Computed values

[r²SCAN+D3(BJ)] β-SrHN: lowest optical phonon frequency at Γ (imaginary shown as negative) = 87.14 cm^-1, ⟨ε_∞⟩ = 4.299, direction-averaged n(0) = 2.073